Calculated properties

GaPt$_2$CaSr (Imm2), -1% biaxial strain in the (010) plane by SevenNet-0 (machine-learned potential) => lowest q = 0 optical phonon frequency ν$_{opt}$ (minus sign if imaginary) 56.97 cm^-1